{"compound": "monoclinic ordered Ga0.4Al0.6P", "space_group": "C2, #5", "system": "aluminum-site germanium (site 2 of 2), 1 out of 9", "method": "PBEsol", "calculated maximum gap around the Fermi energy [eV]": 1.442, "calculated HOMO-LUMO gap [eV]": 0.000}
{"compound": "cubic Rh3HfB", "space_group": "Pm-3m, #221", "system": "neutral missing hafnium atom, 35 atoms/cell", "method": "r²SCAN", "remark": "doubtful: the moment doesn't fit the electron count, so bands are partly filled on this k-mesh", "net spin magnetic moment per cell [μB]": 1.309, "largest local spin magnetic moment μ_spin [μB]": 0.074}
{"compound": "tetragonal ordered Ta0.25Nb0.75Ru", "space_group": "P4/mmm, #123", "system": "(1 1 0)-oriented surface, d_slab = 6.4 Å", "method": "HSE06", "calculated VBM–CBM gap [eV]": 0.0}
{"compound": "tetragonal Ta2ZnO6", "space_group": "P4_2/mnm, #136", "system": "zinc-site niobium, 1 out of 4", "method": "HSE06", "remark": "doubtful: the cell isn't fully relaxed", "calculated maximum gap around the Fermi energy [eV]": 2.997, "calculated HOMO-LUMO gap [eV]": 0.000, "net spin magnetic moment per cell [μB]": 2.75, "largest local spin magnetic moment μ_spin [μB]": 1.220, "measured": "undoped Ta2ZnO6 (Pbcn): band gap = 4.36 eV"}